Simulation summary

We ran r2SCAN meta-GGA on CCrGaTa in P-3m1, No. 164 and found that its unscreened plasma energy of free electrons is 2.90 eV, its least unscreened plasma energy over polarisations is 1.04 eV, its lowest plasmon is 20.20 eV, its sunlight absorbed by an opaque piece is 46 %, its daylight through a 10 nm film is 22 % and its width of hyperbolic range is 0.03 eV.
We ran r2SCAN+rVV10 on La5Se6 in C2/m and found that its states at the Fermi level is 0.49 per eV per atom.
When potassium orthosilicate (K4SiO4) in P21/c, No. 14 is calculated with r2SCAN meta-GGA, the energy above hull is 0.0 meV/atom, the cohesive energy is 4.37 eV/atom and the density is 2.62 g/cm³.
We ran r2SCAN meta-GGA on NaS2Sc in R-3m, No. 166 and found that its field gradient Vzz (Na) is -0.31 ×10²¹ V/m², its field gradient's asymmetry (Na) is 0.00, its quadrupole coupling size (Na) is 0.790 MHz, its highest NQR line (Na) is 0.395 MHz, its field gradient Vzz (Sc) is 0.27 ×10²¹ V/m² and its field gradient's asymmetry (Sc) is 0.00.